When zincblende Sn0.5Ge0.5 is calculated with PBEsol (remark: doubtful), the density of states N(E) averaged over approximately EF ± 0.2 eV is 0.044 states/eV per atom.
We ran PBEsol on the cobalt ruthenium nickel germanide CoRuNi2Ge4 (space group Pm, no. 6) (-2.4% uniaxial strain along [010]) and found that its density of states N(E) averaged over approximately EF ± 0.2 eV is 0.435 states/eV per atom, its strain-induced change in total energy is 2.479 meV/atom and its uniaxial stress (+ tensile, − compressive) is -2.358 GPa.
We ran PBEsol on Pt3NiGe2Si2 (space group Pm) (+3% shear strain between [010] and [100]) and found that its density of states N(E) averaged over approximately EF ± 0.2 eV is 0.284 states/eV per atom, its strain-induced change in total energy is 3.247 meV/atom and its τ is 2.333 GPa.
We ran WC on Sn (space group Pm-3m) (remark: doubtful) and found that its density of states N(E) averaged over approximately EF ± 0.2 eV is 0.574 states/eV per atom.
When the tantalum platinum sulfide TaPtS4 (space group P2/m, no. 10) (at 6 GPa) is calculated with PBE+D3(BJ), the density of states N(E) averaged over approximately EF ± 0.2 eV is 0.586 states/eV per atom.
We ran PBEsol on Al1 Ge1 O6 Si1 (space group P2, no. 3) (+0.8% biaxial strain in the (001) plane) and found that its density of states N(E) averaged over approximately EF ± 0.2 eV is 0.733 states/eV per atom.
When the cobalt niobium selenide CoNbSe4 (space group P-6m2, no. 187) is calculated with PBE, the density of states N(E) averaged over approximately EF ± 0.2 eV is 0.782 states/eV per atom.
When the chromium molybdenum boride CrMoB8 (space group C2/m, no. 12) (+1% biaxial strain in the (010) plane) is calculated with r2SCAN+rVV10, the density of states N(E) averaged over approximately EF ± 0.2 eV is 0.085 states/eV per atom.
When the lead vanadium tin oxide PbV2SnO6 (space group Fm-3m, no. 225) is calculated with LDA, the density of states N(E) averaged over approximately EF ± 0.2 eV is 0.349 states/eV per atom, the spin polarization ratio near the Fermi energy is 9.73 % and the maximum site-projected spin moment is 0.313 Bohr magnetons.
When the zirconium tungsten molybdenum nitride ZrW2MoN4 (space group P3m1, no. 156) is calculated with WC, the density of states N(E) averaged over approximately EF ± 0.2 eV is 0.371 states/eV per atom.
We ran PBEsol on WPtPd intermetallic (space group Imm2, no. 44) and found that its density of states N(E) averaged over approximately EF ± 0.2 eV is 0.563 states/eV per atom and its mean Fermi speed is 5.124 10⁵ m/s.
We ran LDA on hexagonal close-packed Tm (+1.5% biaxial strain in the (0001) plane) (remark: doubtful: the result may have an error that comes from the set-up or the analysis) and found that its density of states N(E) averaged over approximately EF ± 0.2 eV is 10.59 states/eV per atom, its mean Fermi speed is 0.346 10⁵ m/s and its spin polarization ratio near the Fermi energy is -91.10 %.
When L10 TiGa (-1.2% uniaxial strain along [001]) is calculated with r²SCAN, the density of states N(E) averaged over approximately EF ± 0.2 eV is 0.628 states/eV per atom, the mean Fermi speed is 4.669 10⁵ m/s, the strain-induced change in total energy is 1.270 meV/atom and the uniaxial stress (+ tensile, − compressive) is -1.751 GPa.
When the tantalum tin sulfide TaSn2S6 (space group P-3m1, no. 164) is calculated with LDA, the density of states N(E) averaged over approximately EF ± 0.2 eV is 0.228 states/eV per atom.
We ran PBEsol on the palladium nickel tin silicide PdNi3Sn2Si2 (space group Pm, no. 6) (-1.5% biaxial strain in the (001) plane) and found that its density of states N(E) averaged over approximately EF ± 0.2 eV is 0.464 states/eV per atom, its strain-induced change in total energy is 3.518 meV/atom and its average in-plane stress (tensile positive) is -2.393 GPa.
When the tungsten titanium silicide WTi3Si4 (space group Pmm2, no. 25) is calculated with PBEsol (remark: doubtful: the average over energy may be far from the value at the Fermi level itself, and can even change the other way), the density of states N(E) averaged over approximately EF ± 0.2 eV is 0.495 states/eV per atom.